r²SCAN+rVV10 gives the reaction [C2H4S2]H* + Ru(EtCp)2 → [C2H4S2]Ru(EtCp)* + EtCpH (Ru(EtCp)2 = bis(ethylcyclopentadienyl)ruthenium) at a full inhibitor layer of 1,2-ethanedithiol (bound by ethanedithiol → C2H5S2* + ½ H2; 6.1 per nm²), less one molecule per cell, on bare copper(111) (A = 1.48 nm² per cell) (remark: not checked against measurements; the reference layer relaxed to a lower form) a reaction energy (from the separated reactants to the adsorbed products) of -0.47 eV and a reaction energy (from the separated reactants to the separated products) of 1.64 eV.